First-principles data

Calculations on CaSnGe (Cmcm) with r2SCAN meta-GGA yield a width of the hyperbolic region of 0.00 eV and a mean interband ε″ (800–2500 nm) of 32.
With r2SCAN meta-GGA, we obtain for Ca₂Cu₂Zn (C2/c) a width of the hyperbolic region of 0.00 eV and a mean interband ε″ (800–2500 nm) of 47.
Calculations on SrPdCuAs2 (P4/nmm) with r2SCAN meta-GGA yield a width of the hyperbolic region of 0.00 eV and a mean interband ε″ (800–2500 nm) of 35.
Calculations on Co₂PtSi₄ (R-3m) with r2SCAN meta-GGA yield a width of the hyperbolic region of 0.00 eV and a mean interband ε″ (800–2500 nm) of 19.
Calculations on VRu₂Pd (P4/mmm) with r2SCAN meta-GGA yield a width of the hyperbolic region of 0.00 eV and a mean interband ε″ (800–2500 nm) of 69.
With r2SCAN meta-GGA, we obtain for ZrZn₇ (P4/mmm) a width of the hyperbolic region of 0.00 eV and a mean interband ε″ (800–2500 nm) of 25.
Calculations on AgPdTe₂ (Pmma) with r2SCAN meta-GGA yield a width of the hyperbolic region of 0.00 eV and a mean interband ε″ (800–2500 nm) of 43.
Calculations on Y₂Ni₃IrGa₄ (P-4m2) with r2SCAN meta-GGA yield a width of the hyperbolic region of 0.00 eV and a mean interband ε″ (800–2500 nm) of 35.
Calculations on La₂Ga₃Al₅ (Ibam) with r2SCAN meta-GGA yield a width of the hyperbolic region of 0.00 eV and a mean interband ε″ (800–2500 nm) of 46.
With r2SCAN meta-GGA, we obtain for Pd4Pt3P2 (P-1) a width of the hyperbolic region of 0.00 eV and a mean interband ε″ (800–2500 nm) of 44.
With r2SCAN meta-GGA, we obtain for Mg3ZnIn12 (P4/mmm) a width of the hyperbolic region of 0.00 eV and a mean interband ε″ (800–2500 nm) of 95.
With r2SCAN meta-GGA, we obtain for Ca₃AuIn₃Sn₂ (P-62m) a width of the hyperbolic region of 0.00 eV and a mean interband ε″ (800–2500 nm) of 30.